Simulation summary

Rb2PbO3 (Cmc21), at 300 K; r²SCAN; third-order anharmonic force in classically sampled thermal configurations as a percent of the harmonic force: 21; % of heat-carrying phonon scattering from 4ph processes: 16; tunnelling contribution as a percentage of thermal conductivity: 20
Mg2MoO4(SeO3) (P21), at 600 K; r²SCAN; third-order anharmonic force in classically sampled thermal configurations as a percent of the harmonic force: 21; % of heat-carrying phonon scattering from 4ph processes: 29; tunnelling contribution as a percentage of thermal conductivity: 49
Al2Se2SrTe2 (Cccm, orthorhombic), evaluated at temperature T = 600 K; r2SCAN+rVV10; third-order anharmonic force in classically sampled thermal configurations as a percent of the harmonic force: 26; % of heat-carrying phonon scattering from 4ph processes: 28; tunnelling contribution as a percentage of thermal conductivity: 24
Ca3MoO6 (P2_1/c, monoclinic), evaluated at temperature T = 300 K; r²SCAN; third-order anharmonic force in classically sampled thermal configurations as a percent of the harmonic force: 16; % of heat-carrying phonon scattering from 4ph processes: 21; tunnelling contribution as a percentage of thermal conductivity: 32
Cu6GeNbS8 (P6_3mc, hexagonal), evaluated at temperature T = 300 K; r²SCAN; third-order anharmonic force in classically sampled thermal configurations as a percent of the harmonic force: 21; % of heat-carrying phonon scattering from 4ph processes: 12; tunnelling contribution as a percentage of thermal conductivity: 3
Co10Ge3O16 (R-3m, rhombohedral), evaluated at temperature T = 300 K; r2SCAN+U; third-order anharmonic force in classically sampled thermal configurations as a percent of the harmonic force: 16; % of heat-carrying phonon scattering from 4ph processes: 5; tunnelling contribution as a percentage of thermal conductivity: 7
ZrSnO4 (C2/c), at 300 K; r²SCAN; third-order anharmonic force in classically sampled thermal configurations as a percent of the harmonic force: 14; % of heat-carrying phonon scattering from 4ph processes: 4; tunnelling contribution as a percentage of thermal conductivity: 8
high-temperature monoclinic bismuth(III) phosphate, evaluated at temperature T = 300 K; r²SCAN; third-order anharmonic force in classically sampled thermal configurations as a percent of the harmonic force: 13; % of heat-carrying phonon scattering from 4ph processes: 14; tunnelling contribution as a percentage of thermal conductivity: 7
OS2Tb2 (P2_1/c, monoclinic), evaluated at temperature T = 300 K; r²SCAN; third-order anharmonic force in classically sampled thermal configurations as a percent of the harmonic force: 16; % of heat-carrying phonon scattering from 4ph processes: 4; tunnelling contribution as a percentage of thermal conductivity: 6
TaNi3 (Pmmn), at 600 K; r²SCAN; third-order anharmonic force in classically sampled thermal configurations as a percent of the harmonic force: 19; % of heat-carrying phonon scattering from 4ph processes: 8; tunnelling contribution as a percentage of thermal conductivity: 5
AuInS2 (P63/mmc), at 600 K; r²SCAN; third-order anharmonic force in classically sampled thermal configurations as a percent of the harmonic force: 28; % of heat-carrying phonon scattering from 4ph processes: 19; tunnelling contribution as a percentage of thermal conductivity: 4
ordered LiTa0.125Nb0.875O3 (R3, rhombohedral), evaluated at temperature T = 300 K; r²SCAN; third-order anharmonic force in classically sampled thermal configurations as a percent of the harmonic force: 15; % of heat-carrying phonon scattering from 4ph processes: 6
ordered Mg0.2Hg0.4Cd0.4Te (I-4m2, tetragonal), evaluated at temperature T = 300 K; r2SCAN+rVV10; third-order anharmonic force in classically sampled thermal configurations as a percent of the harmonic force: 26; % of heat-carrying phonon scattering from 4ph processes: 40; tunnelling contribution as a percentage of thermal conductivity: 13
α-mercury(I) molybdate, evaluated at temperature T = 300 K; r2SCAN+rVV10; third-order anharmonic force in classically sampled thermal configurations as a percent of the harmonic force: 16; % of heat-carrying phonon scattering from 4ph processes: 18; tunnelling contribution as a percentage of thermal conductivity: 8
Sn2SeS3 (Cm), at 600 K; r2SCAN+rVV10; third-order anharmonic force in classically sampled thermal configurations as a percent of the harmonic force: 23; % of heat-carrying phonon scattering from 4ph processes: 8; tunnelling contribution as a percentage of thermal conductivity: 4
Al12Mo (Im-3, cubic), evaluated at temperature T = 600 K; r²SCAN; third-order anharmonic force in classically sampled thermal configurations as a percent of the harmonic force: 26; % of heat-carrying phonon scattering from 4ph processes: 12; tunnelling contribution as a percentage of thermal conductivity: 20